First-principles data

K2NaGaP2 [Ibam]
functional: r2SCAN+rVV10
main component V$_{zz}$ of the EFG tensor at K: -1.70 ×10²¹ V/m²
EFG asymmetry (K): 0.13
magnitude of the K quadrupole coupling constant: 2.48 MHz
highest K NQR frequency: 1.24 MHz
main component V$_{zz}$ of the EFG tensor at Na: 1.22 ×10²¹ V/m²
EFG asymmetry (Na): 0.37

Au$_3$SnBi$_2$ [Cmcm, orthorhombic]
functional: r2SCAN+rVV10
main component V$_{zz}$ of the EFG tensor at Sn: -2.98 ×10²¹ V/m²
EFG asymmetry (Sn): 0.92
main component V$_{zz}$ of the EFG tensor at Bi: -8.67 ×10²¹ V/m²
EFG asymmetry (Bi): 0.52
magnitude of the Bi quadrupole coupling constant: 88.4 MHz
highest Bi NQR frequency: 14.4 MHz

Ag₃Cl₆Rh [P2₁/c, #14]
functional: r2SCAN
main component V$_{zz}$ of the EFG tensor at Rh: -0.31 ×10²¹ V/m²
EFG asymmetry (Rh): 0.62

NaCuPuTeSe2 [P21/m]
functional: r2SCAN+rVV10
main component V$_{zz}$ of the EFG tensor at Na: 0.62 ×10²¹ V/m²
EFG asymmetry (Na): 0.10
magnitude of the Na quadrupole coupling constant: 1.55 MHz
highest Na NQR frequency: 0.776 MHz
main component V$_{zz}$ of the EFG tensor at Cu: -2.26 ×10²¹ V/m²
EFG asymmetry (Cu): 0.41